Calculated properties

## Mg segregated at the Σ3 (111)[1-10] symmetric tilt grain boundary in fcc Rh, lowest-energy site, one solute atom per 0.75 nm²
r²SCAN results
shortest Mg-Rh distance from the solute: 2.69 Å
Bader charge of the Mg solute: 1.62 e
Voronoi volume of the Mg solute: 13.9 Å³